Simulation summary

adsorbate-free Co(0001), surface Co atom (bonded to 9 Co, and to W of the adsorbate; 0.1 Å below the adsorbate-free surface's top heavy atom) beside intact adsorbed WCl5, adsorbed at a surface density of 1.19 × 10¹⁴ per cm² by r2SCAN ΔSCF on r2SCAN+rVV10 geometries (remark: its lab check passed, but had no case like this; about the mean of a spin-split line) → ΔE<sub>B</sub>(Co 2p3/2) relative to the substrate line 0.02 eV, initial-state part of BE(Co 2p3/2) − BE(substrate Co 2p3/2) 0.03 eV, final-state relaxation term in BE(Co 2p3/2) − BE(substrate Co 2p3/2) -0.01 eV